Formula & Space group & Theory & Shear elastic modulus [GPa] & Tensile modulus [GPa] \\
\hline
YSbO3 & Pnma & r2SCAN & 53 & 136 \\
Hf$_2$MoC$_3$ & P$\bar{3}$m1, No. 164 & r2SCAN & 207 & 498 \\
WRe$_2$Os$_2$C$_2$ & P6$_3$/mmc, No. 194 & r2SCAN & 278 & 681 \\
Se$_2$S & C2, No. 5 & r2SCAN+rVV10 & 10 & 26 \\
Nb$_5$V$_2$N$_8$ & Cmcm, No. 63 & r2SCAN & 171 & 426 \\
Cr$_2$TiO$_6$ & P4$_2$/mnm, No. 136 & r2SCAN+U & 109 & 283 \\
BaSr$_2$Pb$_2$Sn$_4$ & C2/m, No. 12 & r2SCAN+rVV10 & 20 & 52 \\
VZn3 & P4/mmm & r2SCAN & 70 & 172 \\
CuMgNiO$_4$ & P$\bar{1}$, No. 2 & r2SCAN+U & 65 & 167 \\
MgW$_2$O$_6$ & Pmn2$_1$, No. 31 & r2SCAN+U & 82 & 206 \\
TaBeB & I4$_1$md, No. 109 & r2SCAN & 237 & 544 \\
Ti9PbSi2C6 & P63/mmc & r2SCAN & 130.5 & 315 \\
V$_6$Mo$_{13}$N$_{20}$ & P$\bar{3}$, No. 147 & r2SCAN & 249.5 & 605 \\
Ta$_3$Nb$_6$Mo & P2$_1$/m, No. 11 & r2SCAN & 45 & 124 \\
In5BiSb3As & R3m & r2SCAN+rVV10 & 21 & 54 \\
Cr$_2$Ru$_3$Al & P$\bar{3}$m1, No. 164 & PBEsol & 120 & 310 \\